Simulation summary

| Crystal | System | Functional | Strain normal to the (0001) plane [%] |
|---|---|---|---|
| ZnO (zinc(II) oxide) | -0.8% isotropic strain within the (0001) plane | DFT-PBEsol | 0.820 |